First-principles data

DFT (r2SCAN) predicts that Pd2Si (P-62m, no. 189) (Fe2P-type structure, in shear on (0001) along [-12-10], other stresses relaxed) has a lowest zone-center optical phonon frequency at 14% shear strain (negative if imaginary) of 1.02 THz. DFT (r2SCAN) gives Pt (Fm-3m) (in tension along [111], other stresses relaxed) (remark: a lower, probably false magnetic state was set aside; past the first instability in r2SCAN) a min. phonon freq. (5% tensile strain, small-supercell q-points, excl. Γ acoustic modes, imaginary if < 0) of 1.49 THz, a min. phonon freq. (7.5% tensile strain, small-supercell q-points, excl. Γ acoustic modes, imaginary if < 0) of 1.05 THz, a min. phonon freq. (12.5% tensile strain, small-supercell q-points, excl. Γ acoustic modes, imaginary if < 0) of -1.06 THz and a min. phonon freq. (20% tensile strain, small-supercell q-points, excl. Γ acoustic modes, imaginary if < 0) of -2.05 THz. DFT (r2SCAN) predicts that CdTe (F-43m) (in biaxial tension in (100), equal strains in the plane, free along its normal) (remark: past the first instability in r2SCAN) has a lowest vibrational frequency of a small supercell biaxially strained by 20% (rigid translations removed, imaginary shown as negative) of -0.14 THz, a lowest vibrational frequency of a small supercell biaxially strained by 22% (rigid translations removed, imaginary shown as negative) of -1.09 THz and a lowest vibrational frequency of a small supercell biaxially strained by 24% (rigid translations removed, imaginary shown as negative) of -1.32 THz. DFT (r2SCAN) gives WC (P-6m2, no. 187) (WC-type structure, in biaxial tension in (0001), equal strains in the plane, free along its normal) (remark: past the first instability in r2SCAN) a lowest vibrational frequency of a small supercell biaxially strained by 16% (rigid translations removed, imaginary shown as negative) of -5.17 THz. DFT (r2SCAN) gives Al2Pt (Fm-3m, no. 225) (fluorite-type structure, in shear on (111) along [11-2], other stresses relaxed) a min. phonon freq. (14% shear strain, small-supercell q-points, excl. Γ acoustic modes, imaginary if < 0) of 1.07 THz. DFT (r2SCAN) gives NiSi (Pnma, no. 62) (MnP-type structure, axes b < a < c, in uniaxial strain normal to (010), lateral lattice held) (remark: past the first instability in r2SCAN) a min. phonon freq. (15% tensile strain, small-supercell q-points, excl. Γ acoustic modes, imaginary if < 0) of -0.73 THz, a min. phonon freq. (18% tensile strain, small-supercell q-points, excl. Γ acoustic modes, imaginary if < 0) of -2.44 THz and a min. phonon freq. (30% tensile strain, small-supercell q-points, excl. Γ acoustic modes, imaginary if < 0) of -4.14 THz. DFT (r2SCAN) gives ZnO (P63mc) (wurtzite structure, in biaxial tension in (0001), equal strains in the plane, free along its normal) a lowest vibrational frequency of a small supercell biaxially strained by 5.5% (rigid translations removed, imaginary shown as negative) of 2.48 THz. DFT (r2SCAN) predicts that Ag (Fm-3m, no. 225) (in tension along [211], other stresses relaxed) (remark: past the first instability in r2SCAN) has a min. phonon freq. (10% tensile strain, small-supercell q-points, excl. Γ acoustic modes, imaginary if < 0) of 0.72 THz and a min. phonon freq. (15% tensile strain, small-supercell q-points, excl. Γ acoustic modes, imaginary if < 0) of -0.91 THz. DFT (r2SCAN) gives GaSb (F-43m, no. 216) (in tension along [111], other stresses relaxed) a min. phonon freq. (10% tensile strain, small-supercell q-points, excl. Γ acoustic modes, imaginary if < 0) of 1.64 THz and a min. phonon freq. (12.5% tensile strain, small-supercell q-points, excl. Γ acoustic modes, imaginary if < 0) of 1.70 THz. DFT (r2SCAN) predicts that TaC (Fm-3m) (in shear on (111) along [11-2], other stresses relaxed) has a min. phonon freq. (10.5% shear strain, small-supercell q-points, excl. Γ acoustic modes, imaginary if < 0) of 0.22 THz.